Calculated properties

A metal with a share of the trapped electrons at interstitial H (charge -1; with two electrons trapped on metals) in reduced-density amorphous InGaZnO4 (ρ = 4.75 g cm⁻³) was studied in LAK on r2SCAN geometries (remark: such values missed their lab check; a learned potential made the glass; most sites may ionize in a larger cell; some sites include a lasting rearrangement of the glass; most sites are probably less stable than at charge +1), where its magnitude of the ⁶⁷Zn quadrupole coupling constant C_Q, averaged over 7 sites where the metal is Zn equals 28.6 MHz, its lowest absolute value of C_Q(⁶⁷Zn) across 7 Zn-occupied sites equals 17.0 MHz, its largest absolute ⁶⁷Zn quadrupole coupling constant C_Q among 7 sites occupied by Zn equals 42.6 MHz and its 1σ variation over 7 Zn sites in the unsigned ⁶⁷Zn NMR quadrupolar coupling C_Q equals 9.9 MHz.
Within LAK on r2SCAN geometries, the nearest metal to an H on metal at interstitial H (charge -1) in amorphous 1:3:2 indium-gallium-zinc oxide (remark: such values missed their lab check; a learned potential made the glass; some sites aren't minima in HSE06; some sites include a lasting rearrangement of the glass; most sites probably have a lower form) is found to have a magnitude of the ⁶⁷Zn quadrupole coupling constant C_Q, averaged over 10 sites where the metal is Zn of 23.1 MHz, a lowest absolute value of C_Q(⁶⁷Zn) across 10 Zn-occupied sites of 6.3 MHz, a largest absolute ⁶⁷Zn quadrupole coupling constant C_Q among 10 sites occupied by Zn of 35.5 MHz and a 1σ variation over 10 Zn sites in the unsigned ⁶⁷Zn NMR quadrupolar coupling C_Q of 8.2 MHz.
Within r2SCAN, the metal atom (of those within 4 Å) whose 1s level changes most at an O vacancy (charge +2) in amorphous 3:1:2 indium-gallium-zinc oxide (remark: such values missed their lab check; a learned potential made the glass; some sites include a lasting rearrangement of the glass) is found to have a magnitude of the ⁶⁷Zn quadrupole coupling constant C_Q, averaged over 9 sites where the metal is Zn of 39.2 MHz, a lowest absolute value of C_Q(⁶⁷Zn) across 9 Zn-occupied sites of 18.8 MHz, a largest absolute ⁶⁷Zn quadrupole coupling constant C_Q among 9 sites occupied by Zn of 54.3 MHz, a 1σ variation over 9 Zn sites in the unsigned ⁶⁷Zn NMR quadrupolar coupling C_Q of 13.1 MHz, a size of the quadrupole coupling C_Q of ⁶⁷Zn (mean over the 5 sites where it's bonded to 3 O) of 48.6 MHz and a size of the quadrupole coupling C_Q of ⁶⁷Zn (mean over the 4 sites where it's bonded to 4 O) of 27.5 MHz.
Within HSE06 on r2SCAN geometries, a metal with a share of the trapped electrons at interstitial H (charge -1; with two electrons trapped on metals) in amorphous 1:1:2 indium-gallium-zinc oxide (remark: such values missed their lab check; a learned potential made the glass; some sites may ionize in a larger cell; some sites include a lasting rearrangement of the glass; most sites are probably less stable than at charge +1) is found to have a magnitude of the ⁶⁷Zn quadrupole coupling constant C_Q, averaged over 8 sites where the metal is Zn of 21.7 MHz, a lowest absolute value of C_Q(⁶⁷Zn) across 8 Zn-occupied sites of 12.4 MHz, a largest absolute ⁶⁷Zn quadrupole coupling constant C_Q among 8 sites occupied by Zn of 30.8 MHz and a 1σ variation over 8 Zn sites in the unsigned ⁶⁷Zn NMR quadrupolar coupling C_Q of 5.8 MHz.